compound & space group & system & theory & remark & result & experiment \\
\hline
AuSn3 & C2 & neutral Au interstitial, 32-atom cell & HISS & - & N(E) within ~0.4 eV of E$_F$ 0.348 states/eV per atom & - \\
As1 Sc1 Sr1 & P4/nmm & neutral point defect V$_\text{As}$, calculated in a cell of 48 atoms & TM & - & N(E) within ~0.4 eV of E$_F$ 0.937 states/eV per atom & - \\
triclinic copper(II) tungstate & P$\bar{1}$ & point defect Ti$_\text{Cu}$, 1 out of 4 & vdW-DF-C09 & not the ground state & N(E) within ~0.4 eV of E$_F$ 0.322 states/eV per atom; spin polarization around the Fermi energy -42.67 %; cell spin magnetic moment 0.999 μB; maximum local spin moment 0.281 μB & - \\
C4 Hf5 N1 & C2/m & point defect Ti$_\text{Hf}$ (site 1 of 3), 1 out of 15 & r²SCAN & - & ΔE$_{sub}$ 0.6 eV & - \\
Sc$_2$C (discandium carbide) & P$\bar{3}$m1 & point defect Co$_\text{Sc}$, 1 out of 18 & HSE & - & ΔE$_{sub}$ 2.3 eV & - \\
ScBi3O6 & P21/c & (010) surface, 9.2 Å film & LDA & - & VBM depth below vacuum 5.8 eV & - \\
Mo3 S6 Se2 V1 & P3m1 & neutral point defect O$_\text{i}$, calculated in a cell of 36 atoms & r2SCAN+D3(BJ) & doubtful: the cells may differ in a second way, such as a distortion that only some of them made, so their differences needn't come from the stated change & N(E) within ~0.4 eV of E$_F$ 0.130 states/eV per atom; spin polarization around the Fermi energy -41.84 %; cell spin magnetic moment 2.793 μB; maximum local spin moment 0.860 μB & - \\
Hf2 O11 Sr4 Ti2 & Pm & - & r2SCAN+D3(BJ)-ATM & doubtful: it includes the strain energy of another functional's geometry & enthalpy of mixing ΔH$_{mix}$ from the Pmm2 end members Sr$_4$Ti$_4$O$_{11}$ and Sr$_4$Hf$_4$O$_{11}$ 18.01 meV/atom & - \\
Pd3 Ta2 & I4/mmm & point defect W$_\text{Ta}$, 1 out of 10 & HSE & - & N(E) within ~0.4 eV of E$_F$ 0.516 states/eV per atom & - \\
Ta3 W13 & Amm2 & point defect Nb$_\text{Ta}$ (next to 2 Ta and 6 W), 1 out of 6 & HISS & - & N(E) within ~0.4 eV of E$_F$ 0.270 states/eV per atom & - \\
rutile SnO2 & P42/mnm & (101) surface, 10.7 Å film & HSE & - & average distance from each atom to its closest neighbor 2.020 Å; film thickness t from the outermost nuclear positions 9.607 Å; smallest interatomic separation 1.961 Å & - \\
WMo5N3 & P3m1 & neutral Mo vacancy (site 1 of 5), 36-atom cell & HSE & - & N(E) within ~0.4 eV of E$_F$ 0.415 states/eV per atom & - \\
Mo1 S1 Se9 V4 & R3m & neutral point defect v$_\text{Se}$ (site 3 of 9), calculated in a cell of 45 atoms & rMS-RPBEl & - & N(E) within ~0.4 eV of E$_F$ 0.220 states/eV per atom; spin polarization around the Fermi energy 1.31 %; cell spin magnetic moment 13.95 μB; maximum local spin moment 1.804 μB & - \\
Ba2 Ga1 Sn6 & Fm$\bar{3}$m & - & GGA-PBEsol & doubtful & N(E) within ~0.2 eV of E$_F$ 0.448 states/eV per atom & - \\
Po3 Se1 & Im$\bar{3}$m & - & PBEsol+SOC & - & N(E) within ~0.4 eV of E$_F$ 0.608 states/eV per atom & - \\
Cr2 Hf1 N4 V1 & R3m & - & GGA-PBEsol & doubtful & incompressibility 263 GPa & - \\
K2AgAuS2 & C2/m & (100) surface, 12.1 Å film & HSE & - & CBM depth below vacuum 1.7 eV & - \\
Ga1 In2 Te3 & C2/m & - & r²SCAN & - & lattice parameter along the a axis 14.33 Å; length of lattice vector b 4.358 Å; cell length c 12.23 Å; ρ 6.569 g/cm3; average distance from each atom to its closest neighbor 3.030 Å; lattice angle β of the conventional cell 115.5 deg & - \\
Se3 Te1 Zn4 & I4mm & - & r2SCAN+rVV10+SOC & - & hole effective mass m$_h$* harmonically averaged over directions 0.364 m₀; enthalpy of mixing ΔH$_{mix}$ from the P4/nmm end members ZnTe and ZnSe 5.972 meV/atom & - \\
MgAg3 & - & (0001) film, about 7 Å thick, with Cu for the outermost Ag & HISS & doubtful & N(E) within ~0.2 eV of E$_F$ 0.531 states/eV per atom & - \\
BeP$_2$ (beryllium diphosphide) & P4$_1$2$_1$2 & - & HSE & - & lattice parameter along the a axis 4.781 Å; cell length c 17.09 Å; ρ 2.412 g/cm3; average distance from each atom to its closest neighbor 2.152 Å; smallest interatomic separation 2.152 Å & BeP2 (phase not stated): density = 2.49 g/cm³ \\
Pt3 Se4 Te2 & Cm & 2D sheet, 2 ML & rVV10 & doubtful & VBM depth below vacuum 4.5 eV & - \\
H3 Na2 Rb1 & Immm & - & r²SCAN & - & ΔE$_f$ -0.3 eV per atom & - \\
F6 Mo1 Sr1 & R$\bar{3}$ & - & MACE-MPA-0 (machine-learned potential) & - & polycrystalline shear modulus in the Voigt-Reuss-Hill approximation 20.42 GPa; Hill-averaged Young's modulus 53.74 GPa; second-order elastic constant C$_{11}$ 75.78 GPa; second-order elastic constant C$_{12}$ 27.83 GPa; second-order elastic constant C$_{13}$ 42.39 GPa; second-order elastic constant C$_{33}$ 61.38 GPa & - \\
Br1 N1 Zn2 (1 0 0) & Pna2$_1$ & 9.3 Å thick layer & HISS+SOC & - & VBM depth below vacuum 6.7 eV & - \\
O5 P1 Rh1 & C2/c & - & r²SCAN & - & lattice parameter along the a axis 6.500 Å; length of lattice vector b 8.070 Å; cell length c 6.960 Å & - \\
La1 Ni1 Rh1 Sn2 (1 0 0) & P4/nmm & 6.6 Å thick layer & HSE & - & calculated band-gap energy 0.0 eV & - \\
Bi1 Ga2 Sb1 & P$\bar{4}$m2 & point defect Sn$_\text{Bi}$, 1 out of 8 & r²SCAN & - & lattice parameter along the a axis 4.389 Å; doped-site bond distance d$_{avg}$, averaged over the 4 nearest neighbours 2.632 Å; relative change in volume per atom -0.859 % & - \\
In5GaSe3S3 & Cm & sheet, 2 layers & rVV10 & - & electron effective mass 0.17 m₀ & - \\
Ga1 Ni8 Y3 & Cm & neutral point defect Ga$_\text{Y}$ (next to 1 Ga, 12 Ni and 3 Y), calculated in a cell of 36 atoms & GGA-PBEsol & doubtful: it relaxed to a cell whose proportions differ from the given one's by over 8% & N(E) within ~0.4 eV of E$_F$ 0.793 states/eV per atom & - \\
Al6 Co5 Ru1 & C2/m & - & HSEsol & - & N(E) within ~0.4 eV of E$_F$ 0.133 states/eV per atom & - \\
Ba5 Bi2 O2 (0 1 0) & C2/m & 5.5 Å thick layer & GGA-PBEsol & - & specific surface energy 0.4 J/m2 & - \\